With HSE06, we obtain for C-site N neighboring N at an interstitial site (N<sub>C</sub>–N<sub>i</sub>) in 4H-carborundum (#186) (lowest-energy configuration for each charge state) (remark: the pair may not be bound; not checked against measurements) a (+2/+1) charge transition level above the VBM at -1.5% hydrostatic volume change of 0.389 eV, a (+2/+1) charge transition level above the VBM at +1.5% hydrostatic volume change of 0.363 eV, a thermodynamic transition level ε(+2/+1) relative to the valence band maximum under -2% biaxial strain in the (001) plane of 0.410 eV, a thermodynamic transition level ε(+2/+1) relative to the valence band maximum under +2% biaxial strain in the (001) plane of 0.190 eV, a Fermi level above E<sub>V</sub> at which the stable charge state changes between +2 and +1, for the lowest-energy defect orientation at -1% strain under uniaxial stress along [100] of 0.300 eV and a Fermi level above E<sub>V</sub> at which the stable charge state changes between +2 and +1, for the lowest-energy defect orientation at +1% strain under uniaxial stress along [100] of 0.330 eV.
With HSE06, we obtain for antisite Ga on the As sublattice neighboring Li at an interstitial site (Ga<sub>As</sub>–Li<sub>i</sub>) in GaAs (gallium monoarsenide) (lowest-energy configuration for each charge state) a (0/-1) charge transition level above the VBM at -1.5% hydrostatic volume change of 0.408 eV, a (0/-1) charge transition level above the VBM at +1.5% hydrostatic volume change of 0.409 eV, a thermodynamic transition level 0/-1 above the valence band edge for -2% biaxial strain on (001), in the most stable defect orientation of 0.384 eV, a thermodynamic transition level 0/-1 above the valence band edge for +2% biaxial strain on (001), in the most stable defect orientation of 0.314 eV, a Fermi level above E<sub>V</sub> at which the stable charge state changes between 0 and -1, for the lowest-energy defect orientation at -1% strain under uniaxial stress along [110] of 0.389 eV and a Fermi level above E<sub>V</sub> at which the stable charge state changes between 0 and -1, for the lowest-energy defect orientation at +1% strain under uniaxial stress along [110] of 0.390 eV.